First-principles data

crystal & space group & case & method & remark & result \\
\hline
niobium vanadium oxide Nb3V5O20 & No. 1 & - & r²SCAN+U & without LO-TO splitting & top zone-centre optical mode 1040 1/cm \\
O2 Sc2 Se1 & No. 139 & temperature: 600, bands: hse06, doping: 21 & r²SCAN's bands fitted to HSE06's (with spin-orbit coupling) & - & signed HSE06+SOC energy gap of the underlying bands (negative = overlap) 1.91 eV \\